{"compound": "Fe3Au5CoNi", "space_group": "Pm", "system": "on the lattice of Fe3Pt5CoNi", "method": "r²SCAN", "DOS within ~0.2 eV of EF [states/eV per atom]": 0.614, "spin polarisation in the vicinity of the Fermi level [%]": -62.44, "largest single-site spin moment (m_max) [μB]": 3.091}
{"compound": "FeCo2Sn", "space_group": "P4/mmm", "method": "GGA-PBEsol", "softest optical mode frequency at q = 0 (negative if unstable) [cm⁻¹]": 113.4}
{"compound": "VIr", "space_group": "P4/mmm", "system": "fixed VCu cell", "method": "r²SCAN", "Debye temperature derived from elastic moduli [K]": 431.9}
{"compound": "V₂RhPd", "space_group": "P4/mmm", "method": "SCAN+rVV10", "remark": "doubtful: it includes the strain energy of another functional's geometry", "E_form [eV per atom]": -0.37}
{"compound": "MgIrNiGa", "space_group": "F4̄3m", "method": "PBEsol+DMFT", "maximum long-time d-shell magnetic moment in the paramagnetic phase [μB]": 0.095, "largest unscreened (instantaneous) d-shell local moment [μB]": 0.938, "quasiparticle mass renormalisation": 1.214}
{"compound": "C5H10F6N2O4Se2", "space_group": "P21/c", "method": "LDA", "atomic volume [A^3/atom]": 10.6}
{"compound": "Ba4Rh2AuZn", "space_group": "P-6m2", "method": "vdW-DF3-opt1", "DOS within ~0.2 eV of EF [states/eV per atom]": 0.838}
{"compound": "Ti3Al", "space_group": "P63/mmc", "system": "+1.2% biaxial strain in the (10-10) plane", "experimental value": "Ti3Al (α2, P63/mmc): a = 5.738, c = 4.61 Å (polycrystal, Cr-containing alloy after electromagnetic levitation melting, residual oxygen, X-ray diffraction); unstrained Ti3Al (P63/mmc): density 4.2 g/cm³", "method": "r²SCAN", "lattice constant c [Å]": 4.686, "crystallographic density Dx [g cm⁻³]": 4.216, "mean nearest-neighbour distance [Å]": 2.815, "shortest center-to-vertex distance in the Al coordination polyhedron [Å]": 2.846, "longest Al–neighbour distance in the first coordination sphere [Å]": 2.908, "strain along the (101̄0) plane normal [%]": -0.908}
{"compound": "NpAlGa", "space_group": "P3m1", "method": "HSE", "remark": "doubtful: it includes the strain energy of another functional's geometry", "total energy with respect to the P6/mmm configuration with 20% unlike-atom pairs [meV atom⁻¹]": -2.659}
{"compound": "Ca₄N₂Se", "space_group": "Cmcm", "system": "external pressure of 15 GPa", "method": "HSE", "atomic volume [A^3/atom]": 16.9}
{"compound": "C₁₄H₄Te₁₂", "space_group": "P1̄", "method": "r2SCAN+D3(BJ)", "atomic volume [A^3/atom]": 20.9}
{"compound": "Sr2Zr3O8", "space_group": "C2/m", "system": "at 12 GPa", "method": "r2SCAN+D3(BJ)-ATM", "electron effective mass m* [m_0]": 1.21}